1. monoclinic zirconium(IV) oxide, Al–Cl defect pair (AlZr–ClO), charge 0, on the O site with 3 Zr at 2.05 to 2.16 Å, atom: Zr with 6 O at 2.05 to 2.24 Å and 1 Cl at 2.50 Å, 2.5 Å from the defect: r2SCAN Bader charge of Zr (ground state) 2.60 e, change in the Bader charge of Zr (from the perfect crystal) -0.06 e